DFT results

elementary step MoO2I2* → MoOI2* + O* on CH3-covered Mo(321) with 7.2 preadsorbed CH3 per nm², supercell area of 1.11 nm² by rev-vdW-DF2 (remark: this method missed its lab check on clean surfaces' barriers; the saddle has no imaginary mode on a rigid slab; the layer rearranges into a higher form than its reference, and a lower one may exist; the search may have missed a lower arrangement of the layer) -> Ea,app (from the gas-phase reactant) -3.29 eV, transition-state energy relative to that on the clean surface, both referenced to the gas phase 3.58 eV